PBEsol run on Li4PCl [R-3m, rhombohedral] finished: compression modulus = 24 GPa
PET-MAD-S 1.6 (machine-learned potential) run on ordered Cd0.75Hg0.25Te [P-43m, cubic] finished: compression modulus = 38 GPa
PBEsol run on ordered Sn0.5Ge0.5O2 [Cmmm, orthorhombic] finished: compression modulus = 184 GPa
PET-OMat-S (machine-learned potential) run on Cr5NbC6 [Pmmm, orthorhombic] finished: compression modulus = 235 GPa
SevenNet-l3i5 (machine-learned potential) run on In2GaSb3 [Pm, monoclinic] finished: compression modulus = 34 GPa
PBE run on SnGe3SeSTe2 [Pm, monoclinic] finished: compression modulus = 25 GPa
PBEsol run on Ti2VCN2 [P3m1, trigonal] finished: compression modulus = 303 GPa
MACE-MPA-0 (machine-learned potential) run on ordered Si0.875Ge0.125 [P-43m, cubic] finished: compression modulus = 84 GPa